At the r²SCAN + Boltzmann transport level, AlB2-type ScB$_2$ (space group P6/mmm, No. 191) (remark: this method missed its lab check) shows an electron mean free path at 295 K, as ρλ over the phonon-limited resistivity (along a) of 12.2 nm, an electron mean free path at 295 K, as ρλ over the phonon-limited resistivity (along c) of 13.4 nm, a current-weighted electron mean free path at 295 K (along a) of 13.5 nm and a current-weighted electron mean free path at 295 K (along c) of 14.8 nm.
At the r²SCAN with spin–orbit coupling + Boltzmann transport level, tetragonal Ag1 Pt5 Si1 (space group P4/mmm, No. 123) (remark: the same calculation in r2SCAN missed its lab check) shows an electron mean free path at 295 K, as ρλ over the phonon-limited resistivity (along a) of 6.96 nm, an electron mean free path at 295 K, as ρλ over the phonon-limited resistivity (along c) of 5.55 nm, a current-weighted electron mean free path at 295 K (along a) of 8.64 nm and a current-weighted electron mean free path at 295 K (along c) of 6.94 nm.
According to r²SCAN with spin–orbit coupling + Boltzmann transport, cubic In1 Ni2 Sc1 (space group Fm$\bar{3}$m, No. 225) (remark: the same calculation in r2SCAN missed its lab check) has an electron mean free path at 295 K, as ρλ over the phonon-limited resistivity of 6.20 nm and a current-weighted electron mean free path at 295 K of 6.85 nm.
According to RPBE + Boltzmann transport, D011 Al$_3$Ni (remark: the same calculation in r2SCAN missed its lab check) has an electron mean free path at 295 K, as ρλ over the phonon-limited resistivity (along a) of 12.2 nm, an electron mean free path at 295 K, as ρλ over the phonon-limited resistivity (along b) of 10.4 nm, an electron mean free path at 295 K, as ρλ over the phonon-limited resistivity (along c) of 10.6 nm, a current-weighted electron mean free path at 295 K (along a) of 14.2 nm, a current-weighted electron mean free path at 295 K (along b) of 11.8 nm and a current-weighted electron mean free path at 295 K (along c) of 11.9 nm.
At the r²SCAN + Boltzmann transport level, B1 ZrN (remark: this method missed its lab check; the phonons aren't converged) shows an electron mean free path at 295 K, as ρλ over the phonon-limited resistivity of 4.71 nm and a current-weighted electron mean free path at 295 K of 4.85 nm.
At the PBEsol + Boltzmann transport level, half-Heusler MgPdSb (remark: the same calculation in r2SCAN missed its lab check) shows an electron mean free path at 295 K, as ρλ over the phonon-limited resistivity of 11.5 nm and a current-weighted electron mean free path at 295 K of 12.1 nm.
At the PBEsol + Boltzmann transport level, Cu3Au-type TaIr$_3$ (remark: the same calculation in r2SCAN missed its lab check) shows an electron mean free path at 295 K, as ρλ over the phonon-limited resistivity of 16.4 nm and a current-weighted electron mean free path at 295 K of 19.8 nm.
According to PBEsol + Boltzmann transport, FeB-type TiB (remark: the same calculation in r2SCAN missed its lab check) has an electron mean free path at 295 K, as ρλ over the phonon-limited resistivity (along a) of 7.65 nm, an electron mean free path at 295 K, as ρλ over the phonon-limited resistivity (along b) of 6.41 nm, an electron mean free path at 295 K, as ρλ over the phonon-limited resistivity (along c) of 7.48 nm, a current-weighted electron mean free path at 295 K (along a) of 7.72 nm, a current-weighted electron mean free path at 295 K (along b) of 7.22 nm and a current-weighted electron mean free path at 295 K (along c) of 7.71 nm.
At the r²SCAN + Boltzmann transport level, cubic Ag2 Ge1 Li1 (space group Fm$\bar{3}$m, No. 225) (remark: this method missed its lab check; the phonons aren't converged) shows an electron mean free path at 295 K, as ρλ over the phonon-limited resistivity of 8.87 nm and a current-weighted electron mean free path at 295 K of 9.29 nm.
At the r²SCAN with spin–orbit coupling + Boltzmann transport level, rock-salt YS (remark: the same calculation in r2SCAN missed its lab check; the mean free path is too short for Boltzmann transport to be reliable) shows an electron mean free path at 295 K, as ρλ over the phonon-limited resistivity of 4.22 nm and a current-weighted electron mean free path at 295 K of 4.30 nm.
At the PBEsol + Boltzmann transport level, θ-TaN (space group P$\bar{6}$m2, No. 187) (remark: the same calculation in r2SCAN missed its lab check) shows an electron mean free path at 295 K, as ρλ over the phonon-limited resistivity (along a) of 66.3 nm, an electron mean free path at 295 K, as ρλ over the phonon-limited resistivity (along c) of 81.3 nm, a current-weighted electron mean free path at 295 K (along a) of 90.0 nm and a current-weighted electron mean free path at 295 K (along c) of 101 nm.
According to PBEsol + Boltzmann transport, B27 TiSi (remark: the same calculation in r2SCAN missed its lab check) has an electron mean free path at 295 K, as ρλ over the phonon-limited resistivity (along a) of 15.8 nm, an electron mean free path at 295 K, as ρλ over the phonon-limited resistivity (along b) of 14.7 nm, an electron mean free path at 295 K, as ρλ over the phonon-limited resistivity (along c) of 16.0 nm, a current-weighted electron mean free path at 295 K (along a) of 16.7 nm, a current-weighted electron mean free path at 295 K (along b) of 15.7 nm and a current-weighted electron mean free path at 295 K (along c) of 17.1 nm.
At the PBEsol + Boltzmann transport level, CsCl-type LuPd (remark: the same calculation in r2SCAN missed its lab check; the phonons aren't converged) shows an electron mean free path at 295 K, as ρλ over the phonon-limited resistivity of 10.5 nm and a current-weighted electron mean free path at 295 K of 10.9 nm.
At the RPBE + Boltzmann transport level, cubic Ag1 Au1 Zn2 (space group Fm$\bar{3}$m, No. 225) (remark: the same calculation in r2SCAN missed its lab check) shows an electron mean free path at 295 K, as ρλ over the phonon-limited resistivity of 10.4 nm and a current-weighted electron mean free path at 295 K of 11.0 nm.
At the PBEsol + Boltzmann transport level, α-NbPd$_3$ (remark: the same calculation in r2SCAN missed its lab check) shows an electron mean free path at 295 K, as ρλ over the phonon-limited resistivity (along a) of 10.8 nm, an electron mean free path at 295 K, as ρλ over the phonon-limited resistivity (along c) of 10.2 nm, a current-weighted electron mean free path at 295 K (along a) of 12.4 nm and a current-weighted electron mean free path at 295 K (along c) of 12.3 nm.
At the PBEsol + Boltzmann transport level, tetragonal P1 Pd5 Zn1 (space group P4/mmm, No. 123) (remark: the same calculation in r2SCAN missed its lab check) shows an electron mean free path at 295 K, as ρλ over the phonon-limited resistivity (along a) of 11.0 nm, an electron mean free path at 295 K, as ρλ over the phonon-limited resistivity (along c) of 9.98 nm, a current-weighted electron mean free path at 295 K (along a) of 12.7 nm and a current-weighted electron mean free path at 295 K (along c) of 11.0 nm.